DFT results

At the HSE06 level, a 2D sheet of RuIrCl6 (+1% uniaxial strain along the shortest lattice vector) shows a net magnetization of 0.1 μB per atom.
At the r²SCAN level, a 2D sheet of Bi2Se2Te shows a lowest optical phonon frequency at Γ (imaginary shown as negative) of 39.45 cm^-1.